1. atomic Cl adsorbed on GaN(10-10), with one F on each top Ga and one H on each top N, coverage of 1.01 nm⁻²: HSE06-D3//r²SCAN+rVV10 (remark: not checked against measurements) adsorbate binding energy Eb (more negative = stronger binding) -0.33 eV, adsorption energy E_ads, with ½ E(Cl2) as the adsorbate reference 0.98 eV
2. HF* + O* → OH* + F* on Mo(110) (6.2 O/nm² precoverage), cell cross-section 1.12 nm^2: rev-vdW-DF2 (remark: this method missed its lab check on clean surfaces' barriers) transition-state energy relative to the separately adsorbed reactants 0.09 eV, reverse activation barrier from the separately adsorbed products 0.72 eV, ΔΔE_TS (covered − clean, each vs. gas phase) 0.28 eV
3. α-Al2O3 in R-3c, N on O's site, neutral, 1 unpaired electron: r2SCAN smallest eigenvalue of the on-site force-constant matrix of N 10.9 eV/Å², N self-force constant in the principal direction of intermediate stiffness 19.3 eV/Å², on-site IFC of N (stiffest axis) 25.9 eV/Å²
4. clean tungsten (110) surface, reaction SiMe3(NEt2) → SiMe3* + NEt2* (SiMe3(NEt2) = (diethylamino)trimethylsilane), 1.13 nm² supercell, gas pressure 10 Pa: transition-state theory on optB88-vdW//r²SCAN+rVV10 (remark: r2SCAN+rVV10 missed its lab check on sticking probabilities; with estimated vibrations) log10 of the site-normalized net reaction rate in s⁻¹ at 150 °C, with competing channels neglected -3.3, log10 of the site-normalized net reaction rate in s⁻¹ at 250 °C, with competing channels neglected -3.5, log10 of the site-normalized net reaction rate in s⁻¹ at 350 °C, with competing channels neglected -3.7, log10 of the site-normalized net reaction rate in s⁻¹ at 450 °C, with competing channels neglected -3.7
5. non-crystalline In–Ga–Zn oxide with [In]:[Ga]:[Zn] = 1:1:2, Ga atom (bonded to 4 O; 2.84 Å from the defect) at an O vacancy holding one H (charge -1; as H on metal; the missing O was bonded to 2 In and 2 Zn; nearest metals In at 1.7 Å, Zn at 1.9 Å, Zn at 2.0 Å, Zn at 2.6 Å and Zn at 3.3 Å): r2SCAN (remark: not checked against measurements; a learned potential made the glass; it may ionize in a larger cell; metals trap two of the electrons, and in HSE06 such forms are almost never as stable as charge +1; includes a lasting rearrangement of the glass; without the cell's charged background, about 0.2 eV higher per unit of positive charge; with the core hole its sign may differ) initial-state chemical shift of the Ga 1s binding energy from its mean in the defect-free film 0.14 eV, initial-state Ga 1s core-level binding energy shift relative to the same atom in the defect-free structure 0.03 eV
6. α-cristobalite SiO2(101) with 4.9 Si-H per nm², etch step (*O)3SiH + HF(g) + NH3(g) → (*O)2SiHF + *OH + NH3(g) (HF breaking the Si-O back bond, with NH3 as the proton's relay), supercell cross-section 1.63 nm²: RPBE//r²SCAN+rVV10 (remark: not checked against measurements) E(slab with both reactants co-adsorbed) − E(slab) − ΣE(isolated molecules) -0.35 eV, overall reaction energy (isolated reactants to isolated products) 0.52 eV, energy of reaction for the most favourable site examined, with reactants and products at infinite separation -0.06 eV, ΔE (separated reactants → adsorbed products) 0.28 eV
7. an isolated pair of neutral Al and Sb atoms, lowest electronic state found: scalar-relativistic r²SCAN highest occupied molecular orbital energy at a separation of 0.2 Å -4.02 eV, highest occupied molecular orbital energy at a separation of 0.25 Å -4.05 eV, highest occupied molecular orbital energy at a separation of 0.3 Å -6.31 eV, highest occupied molecular orbital energy at a separation of 0.35 Å -3.08 eV, highest occupied molecular orbital energy at a separation of 0.45 Å -1.88 eV, highest occupied molecular orbital energy at a separation of 0.5 Å -2.24 eV
8. SiClF3 adspecies on the Si termination of NbSi2(10-12): optB88-vdW//rev-vdW-DF2 (remark: the same calculation in rev-vdW-DF2 missed its lab check) adsorption energy ΔE_ads (exothermic negative) -0.36 eV, formation energy ΔEf with respect to gaseous HF, SiH4, HCl and H2 -5.18 eV
9. gaseous V(OH), name: hydroxovanadium: PBE0-D3(BJ)//ωB97X-D3(BJ) (remark: the triplet is spin-contaminated, so the true gap may differ much) Eel(S = 1) − Eel(S = 2) 0.73 eV
10. fluorite-type cobalt disilicide in No. 225, V_Si: RPBE (remark: not checked against measurements) principal value of the isotropic elastic dipole tensor, P (positive = expansive) -5.1 eV
11. InGaZnO4 (amorphous), O atom (bonded to 3 In and 1 Zn; 3.24 Å from the defect) at an O vacancy (charge 0; the missing O was bonded to 1 In, 1 Ga and 2 Zn; nearest metals In at 1.7 Å, Zn at 1.9 Å, Zn at 2.1 Å, Ga at 2.6 Å and In at 3.3 Å): LAK on r²SCAN geometries (remark: such values missed their lab check; a learned potential made the glass) ¹⁷O quadrupole coupling C_Q (eQV_zz/h) -1.96 MHz
12. titanium disilicide in No. 70, random substitution of silicon by carbon, concentration 4% on the silicon sublattice, 2.9 per 100 sites overall: PBEsol g(EF), electronic density of states per atom at the Fermi level 0.38 states/(eV atom)
13. cyclo-C(CH2CH3)(SiH3)CHCHCHCH adsorption structure on NiSi(111) with Ni/Si surface termination: rev-vdW-DF2 (remark: this method missed its lab check on binding energies; some starts fell apart, so it may be short-lived) harmonic Gibbs free energy of adsorption at 10 Pa and 200 °C -0.25 eV, harmonic Gibbs free energy of adsorption at 10 Pa and 300 °C 0.07 eV, harmonic Gibbs free energy of adsorption at 10 Pa and 400 °C 0.38 eV
14. the gas-phase ion-pair formation e⁻ + GeMe3(NCO) → GeMe2(NCO)⁺ + CH3⁻ + e⁻: ωB97M-V//ωB97X-D3(BJ) (remark: not checked against measurements) thermochemical threshold Eth(0 K) 10.16 eV
15. Sn-doped t-ZrO2 (P42/nmc, 37.5% Sn on cation sites), fully relaxed, single Zr20Sn12O64 SQS: r2SCAN (remark: not checked against measurements) shortest pseudocubic lattice parameter 5.082 Å, median of the three pseudocubic lattice parameters 5.087 Å, longest cell edge in the pseudocubic setting 5.389 Å
16. amorphous Si3N4 with 4.3 NH2 and 4.3 NH per nm², reaction N-H* + Hf(NMe2)4 → N-Hf(NMe2)3* + HNMe2 (Hf(NMe2)4 = tetrakis(dimethylamido)hafnium) at a full inhibitor layer of trichloro(propyl)silane (bound by Si(nPr)Cl3 + H* → SiC3H7Cl2* + HCl; 2.6 per nm²), less one molecule per cell,, 1.16 nm² cell, gas at 10 Pa: transition-state theory on HSE06-D3(BJ)//r²SCAN+rVV10 (remark: not checked against measurements; its edge-sharing tetrahedra may be unusually reactive; one patch of a glass that a learned potential made; the slab has a lower form; with estimated vibrations) log10 of the site-normalized net reaction rate in s⁻¹ at 150 °C, with competing channels neglected -13.4, log10 of the site-normalized net reaction rate in s⁻¹ at 250 °C, with competing channels neglected -12.2, log10 of the site-normalized net reaction rate in s⁻¹ at 350 °C, with competing channels neglected -11.3
17. O-deficient, Y-doped monoclinic ZrO2 (P21/c), 12.5% of cation sites holding Y and 3.12% of O sites empty for charge neutrality, in-plane cell vectors of the polar phase's (111) plane scaled by +2% biaxial strain, own orientation of lowest energy, one special quasi-random Zr28Y4O62 cell: PBEsol (remark: not checked against measurements) mean static dielectric constant at fixed strain 21.4, out-of-plane static dielectric constant (constant strain, long axis ~55° and twofold axis ~55° from the film normal, normal inside the obtuse angle) 21.6, ⟨ε∞⟩ 5.25, smallest principal value of εr^S (static) 18.5, middle principal static relative permittivity at fixed strain 22.1, largest principal static εr at constant strain 23.6
18. WCoP in No. 62, after r2SCAN structural relaxation, unit cell with b < a < c: r²SCAN + spin-orbit coupling areal ballistic conductance for transport normal to the (001) plane 0.314 ×10¹⁵ S/m², areal ballistic conductance for transport normal to the (100) plane 0.191 ×10¹⁵ S/m², areal ballistic conductance for transport normal to the (010) plane 0.413 ×10¹⁵ S/m², areal ballistic conductance for transport normal to the (110) plane 0.359 ×10¹⁵ S/m², areal ballistic conductance for transport normal to the (101) plane 0.268 ×10¹⁵ S/m², areal ballistic conductance for transport normal to the (011) plane 0.387 ×10¹⁵ S/m²
19. amorphous In-Ga-Zn oxide (In:Ga:Zn = 2:1:2), H atom (of a hydroxyl; nearest O at 0.990 and 1.74 Å; its O has Zn at 2.03 Å (which has 5 O), In at 2.10 Å (5 O), Zn at 2.32 Å (6 O)) at an O vacancy holding two H (charge +2; as one H on metal and a hydroxyl; the missing O was bonded to 3 In and 1 Ga; nearest metals Ga at 1.8 Å, In at 2.3 Å, In at 2.5 Å, In at 2.5 Å and Ga at 3.6 Å): LAK on r²SCAN geometries (remark: such values missed their lab check, which had only other elements; a learned potential made the glass) electric quadrupole coupling constant C_Q of the ²H nucleus 0.213 MHz, η (EFG) 0.05
20. W60N15O25 in the amorphous state, liquid-quenched: PBEsol (remark: its elements have begun to separate, so it may depend on the cell's size; a learned potential made the glass) N-to-closest-N separation (typ.) 2.91 Å, typical distance from N to its nearest O neighbor 2.62 Å, typical distance from N to its nearest W neighbor 1.99 Å, O-to-closest-O separation (typ.) 2.52 Å, typical distance from O to its nearest W neighbor 1.97 Å, W-to-closest-W separation (typ.) 2.62 Å
21. gas-phase electron-impact dissociative ionization BHF + e⁻ → H⁺ + BF + 2e⁻: r²SCAN-D4//ωB97X-D3(BJ) (remark: not checked against measurements) thermochemical threshold Eth(0 K) 15.98 eV
22. polar orthorhombic (Pca21) HfO2 with Zr on 25% of the cation sites, with the dopants filling adjacent cation planes in turn, normal to the polar phase's b axis, stress-free, Hf24Zr8O64 cell: HSE06 on r²SCAN+rVV10 geometries theoretical E_gap (counting any defect levels) 5.82 eV
23. AlH2(N(CH3)3)(a) → AlH(N(CH3)3)(a) + H(a) on rhodium(111): optB88-vdW//rev-vdW-DF2 (remark: this method puts whole depositions too far uphill) reaction energy at infinite separation of the adsorbed species -0.04 eV
24. tungstenite (tungsten disulfide) in No. 194, Ni_i: DD-RSH-CAM distance between Ni and its nearest neighbor S in the +1 charge state 2.17 Å, distance between Ni and its nearest neighbor S in the 0 charge state 2.12 Å
25. gas-phase electron-impact dissociative ionization SrCl2 + e⁻ → Cl⁺ + SrCl + 2e⁻: CCSD(T)//ωB97X-D3(BJ) (remark: not checked against measurements) thermochemical threshold Eth(0 K) 17.74 eV
26. bare Ru(0001), inhibitor layer of bis(dimethylamino)dimethylsilane (bound by SiMe2(NMe2)2 → SiC6H17N2* + ½ H2), 1.57 nm² cell: optB88-vdW//r²SCAN+rVV10 (remark: r2SCAN+rVV10 missed its lab check on layers' densities and losses) reaction energy per molecule for raising the grafting density from 0 to 0.6 nm⁻² -1.77 eV, reaction energy per molecule for raising the grafting density from 0.6 to 1.3 nm⁻² -1.06 eV, reaction energy per molecule for raising the grafting density from 1.3 to 1.9 nm⁻² -0.69 eV, reaction energy per molecule for raising the grafting density from 1.9 to 2.5 nm⁻² 0.61 eV
27. gaseous Ta(NtBu)(NH2)3⁻, doublet, anion of: triamido(tert-butylimido)tantalum: ωB97X-D3(BJ) (remark: the ion is at best metastable) zero-point energy EZP 5.420 eV
28. gaseous PHF2, name: difluorophosphine: binary-encounter-Bethe (BEB) theory on Hartree-Fock orbitals with an ωB97M-V threshold (remark: not checked against measurements) total electron impact ionisation cross-section at 12 eV 0.122 Å², total electron impact ionisation cross-section at 15 eV 0.460 Å², total electron impact ionisation cross-section at 20 eV 1.07 Å², total electron impact ionisation cross-section at 30 eV 2.62 Å², total electron impact ionisation cross-section at 50 eV 4.20 Å², total electron impact ionisation cross-section at 70 eV 4.79 Å²
29. amorphous In-Zn oxide (In:Zn = 1:1), O atom (neighbours Zn at 1.93 Å (which has 4 O), In at 2.04 Å (5 O), In at 2.13 Å (6 O)), defect-free, quenched sample 1, 1 eV broadening, energy scale calibrated to ZnO's measured peak: LAK with a full core hole on r²SCAN geometries (remark: such values missed their lab check; a learned potential made the glass) leading-edge position of the O K-edge XAS at σ_abs = 0.25 Mb 531.23 eV, O K-edge XAS centroid (528–548 eV) 538.35 eV, O K-edge XAS peak position (1st of 4 peaks) 532.9 eV, energy of the 2nd of 4 maxima in the oxygen K-edge X-ray absorption spectrum 534.8 eV, E_peak (O K-edge absorption, peak 3 of 4) 537.1 eV, photon energy of the 4th of 4 absorption maxima at the oxygen K edge 538.8 eV
30. layer-ordered wurtzite GaN with Sc on 16.7% of cation sites, filling one basal plane after the next adjacent one, relaxed lattice, Ga40Sc8N48 simulation cell: HSE06 (remark: not checked against measurements) longitudinal acoustic velocity along c (open circuit) 7.87 km s⁻¹
31. the gas-phase dissociative ionization e⁻ + FeO(OH) → Fe(OH) + O⁺ + 2 e⁻: B2GP-PLYP-D3(BJ)//ωB97X-D3(BJ) (remark: not checked against measurements; a ground state's spin is unsure) thermochemical threshold Eth(0 K) 18.10 eV
32. HfO2/SiO2 on Si(001) (model 2), O atom (bonded to 3 Hf at 2.07 to 2.09 Å; 4.5 Å into the amorphous HfO2 from the SiO2/HfO2 interface nearest the channel's lower face) in a stack: r²SCAN ΔSCF on HSE06 geometries (remark: atoms' shifts narrowly missed their lab check; one small model of the interface; includes this model's interface dipole) O 1s photoelectron peak shift in binding energy, zeroed at the mean line within the amorphous SiO2 film on the channel's upper side -1.83 eV